Within r2SCAN+rVV10, MeOH adsorbed on fluorinated monoclinic ZrO2(001), with 7.5 bridging F per nm² (non-dissociative adsorption, θ = 0.93 nm⁻²) (remark: not checked against measurements) is found to have an Ead (negative values indicate attraction to the surface) of -1.43 eV. Within r²SCAN, an O atom (bonded to 2 In and 2 Zn; 2.97 Å from the defect) at interstitial H (charge -1; as a hydroxyl; nearest metals Ga at 2.4 Å, In at 2.4 Å, Ga at 2.5 Å, Zn at 2.6 Å and Ga at 2.7 Å) in a-InGaZnO (In:Ga:Zn = 1:4:1) (remark: not checked against measurements; a learned potential made the glass; metals trap two of the electrons, and in HSE06 such forms are almost never as stable as charge +1; without the cell's charged background, about 0.2 eV higher per unit of positive charge; with the core hole its sign may differ) is found to have an initial-state O 1s binding energy relative to the average for oxygen in the defect-free film of -0.07 eV and an O 1s BE shift (initial state only, same atom, defective minus pristine) of -0.26 eV. Within r²SCAN, the point defect Hᵢ in zinc-blende AlAs (F4̄3m) (spin magnetic moments of 0 and 1 μB in charge states +1 and 0, respectively) (remark: a lower electronic state was found; one charge is never the lowest (negative U); from an extrapolated curve; such values missed their lab check) is found to have a Franck–Condon energy EFC in final charge state 0, from the ground-state geometry of initial charge state +1 of 0.90 eV. Within TASK on r2SCAN+rVV10 geometries, a ferroelectric Pca2_1 Hf₀.₅Zr₀.₅O₂(001) film sandwiched between Rh(110) electrodes under short-circuit conditions (single-domain ordered-alloy film of 8 cation layers, abrupt interfaces, fcc-Rh coherently strained to the film, cubic fluorite as the polarization reference) (remark: the same calculation in r2SCAN+rVV10 missed its lab check; includes any change in the interface's bonding) is found to have an electron barrier change ΔΦn upon polarization switching (away from the electrode minus toward it) of -0.43 eV.